1. In4Al4As3Sb5 (Pmm2, no. 25): GGA-PBEsol formation energy -0.1 eV per atom
2. Cr2AlC MAX phase (P63/mmc, no. 194): r²SCAN formation energy -0.1 eV per atom
3. Pb4Sn2Bi2O13 (Imm2, no. 44): GGA-PBEsol formation energy -1.3 eV per atom
4. NaNbO2 (P63/mmc, no. 194): MACE-MPA-0 (machine-learned potential) formation energy -2.2 eV per atom